{"formula": "LaLiCu2Ni2", "sg": "P-3m1", "case": "+1% biaxial strain in the (10-10) plane", "xc": "PET-MAD-S 1.6 (machine-learned potential)", "average volume per atom [Å³ per atom]": 16}
{"formula": "Y5LiIn4", "sg": "P4/mmm", "case": "at 2 GPa", "xc": "r2SCAN", "average volume per atom [Å³ per atom]": 25}
{"formula": "Y2BiO2", "sg": "I4/mmm", "xc": "MACE-MPA-0 (machine-learned potential)", "average volume per atom [Å³ per atom]": 21}
{"formula": "Sn8S3Se4Te", "sg": "P4/mmm", "xc": "PET-OMat-S (machine-learned potential)", "minimum optical phonon frequency ω_min at the Γ point (imaginary modes negative) [cm⁻¹]": -84.66}
{"formula": "Mg4ZnCdSe6", "sg": "C2", "xc": "LDA", "calculated energy band gap [eV]": 0.4}
{"formula": "CrRh2S4", "sg": "Fd-3m", "xc": "r2SCAN", "magnetic moment [Bohr magnetons per atom]": 0.0}
{"formula": "SrNiO3", "sg": "P6_3mc", "xc": "PBEsol+DMFT", "largest paramagnetic-state d-shell local moment at long times [Bohr magnetons]": 0.016, "largest instantaneous d-shell magnetic moment [Bohr magnetons]": 1.177}
{"formula": "GaAlPSb", "sg": "P3m1", "case": "+3.38% shear strain between [0001] and [11-20]", "xc": "PBEsol", "strain-induced change in total energy [meV/atom]": 2.365, "shear stress [GPa]": 0.912}
{"formula": "AuSn2Bi", "sg": "R-3m", "xc": "PBEsol", "average volume per atom [Å³ per atom]": 27}
{"formula": "CdPb2O2Cl2", "sg": "C2/m", "xc": "rev-vdW-DF2", "average volume per atom [Å³ per atom]": 22}
{"formula": "La8P2Te4SeS", "sg": "C2/m", "xc": "PET-OMat-S (machine-learned potential)", "G_VRH [GPa]": 30.25, "E_Hill [GPa]": 77.77, "polycrystalline Poisson's ratio ν (Hill average)": 0.286, "longitudinal sound velocity vl (polycrystalline) [km s⁻¹]": 4.064, "transverse wave speed cT in a polycrystalline solid [km s⁻¹]": 2.227, "Debye temperature (elastic) [K]": 236.5}
{"formula": "C10Cl8", "sg": "P21/c", "xc": "rVV10", "calculated energy band gap [eV]": 2.1}
{"formula": "MoCr5AlGa", "sg": "Pmm2", "case": "+1.2% biaxial strain in the (001) plane", "xc": "r2SCAN", "cell length a [Å]": 4.670, "b-axis length [Å]": 4.674, "lattice parameter c [Å]": 4.622, "D_calc [g/cm³]": 7.450, "avg. NN distance rNN [Å]": 2.347, "shortest center-to-vertex distance in the Al coordination polyhedron [Å]": 2.575}
{"formula": "Pb2Te3", "sg": "P1", "xc": "r2SCAN", "calculated Eg^dir [eV]": 1.012}
{"formula": "ErCoC", "sg": "P4_2/mmc", "case": "+0.8% uniaxial strain along [100]", "xc": "PBEsol", "lattice parameter c [Å]": 6.655, "D_calc [g/cm³]": 9.210, "avg. NN distance rNN [Å]": 2.012, "shortest center-to-vertex distance in the C coordination polyhedron [Å]": 1.789, "maximum distance from C to its first-shell neighbors [Å]": 1.804, "average transverse strain [%]": -0.180}
{"formula": "CaIrO3-type Ga2O3", "sg": "Cmcm", "xc": "PBEsol", "ΔE relative to C2/m [meV/atom]": 254.8}